DFT results

Ti2Ni (space group Fd-3m) by r2SCAN => volume-specific absorption cross-section σ_abs/V of a small sphere in H₂O (400–700 nm) 9.3 μm²/μm³, volume-specific absorption cross-section σ_abs/V of a small sphere in H₂O (700–1350 nm) 4.2 μm²/μm³
CsIn2Bi2 (space group I4/mmm) by r²SCAN+rVV10 => volume-specific absorption cross-section σ_abs/V of a small sphere in H₂O (400–700 nm) 14 μm²/μm³, volume-specific absorption cross-section σ_abs/V of a small sphere in H₂O (700–1350 nm) 5.9 μm²/μm³
monoclinic Pd-Pt-Cu compound Pd2Pt3Cu (space group C2/c) by r2SCAN => volume-specific absorption cross-section σ_abs/V of a small sphere in H₂O (400–700 nm) 13 μm²/μm³, volume-specific absorption cross-section σ_abs/V of a small sphere in H₂O (700–1350 nm) 2.2 μm²/μm³
tetragonal NiMo2B2 by r2SCAN => volume-specific absorption cross-section σ_abs/V of a small sphere in H₂O (400–700 nm) 11 μm²/μm³, volume-specific absorption cross-section σ_abs/V of a small sphere in H₂O (700–1350 nm) 3.8 μm²/μm³
tetragonal strontium platinum aluminum germanide (Sr2Pt3Al4Ge) (space group P-4m2) by r2SCAN => volume-specific absorption cross-section σ_abs/V of a small sphere in H₂O (400–700 nm) 26 μm²/μm³, volume-specific absorption cross-section σ_abs/V of a small sphere in H₂O (700–1350 nm) 4.4 μm²/μm³
hexagonal La-Ni-In compound LaNi2In3 (space group P6/mmm) by r2SCAN => volume-specific absorption cross-section σ_abs/V of a small sphere in H₂O (400–700 nm) 18 μm²/μm³, volume-specific absorption cross-section σ_abs/V of a small sphere in H₂O (700–1350 nm) 6.1 μm²/μm³
orthorhombic ordered Ta0.75Nb0.25Mn (space group Pmmm) by r2SCAN => volume-specific absorption cross-section σ_abs/V of a small sphere in H₂O (400–700 nm) 6.7 μm²/μm³, volume-specific absorption cross-section σ_abs/V of a small sphere in H₂O (700–1350 nm) 1.9 μm²/μm³
orthorhombic lithium lanthanum germanide (Li2La2Ge3) (space group Cmcm) by r2SCAN => volume-specific absorption cross-section σ_abs/V of a small sphere in H₂O (400–700 nm) 11 μm²/μm³, volume-specific absorption cross-section σ_abs/V of a small sphere in H₂O (700–1350 nm) 5.1 μm²/μm³